* Cs₂KCmCl₆ in Fm3̄m: r²SCAN+rVV10 M_tot 7 μB per formula unit, saturation magnetic polarisation J_s 0.23 T
* FeRuRh₂Ir₄ in P4/mmm: r2SCAN ω_p 4.62 eV, RMS Fermi velocity 3.36 ×10⁵ m/s, ρ_0 × λ 8.67 ×10⁻¹⁶ Ω m², ħω_p,min 4.13 eV, maximum Drude plasma frequency 4.85 eV, ρ_0λ along the best axis 8.08 ×10⁻¹⁶ Ω m²